DFT results

rev-vdW-DF2 predicts that Hf(CH3O) adsorbed on Hf/N-terminated HfN(100) has a shortest Hf–N bond length between adsorbate and surface of 2.07 angstrom, a nearest-neighbor distance from adsorbate Hf to surface Hf of 3.07 angstrom, a shortest O–Hf bond length between adsorbate and surface of 2.24 angstrom, a d_C–H of the adsorbed species of 1.10 angstrom, a d_Hf–O of the adsorbed species of 2.06 angstrom and a d_C–O of the adsorbed species of 1.43 angstrom.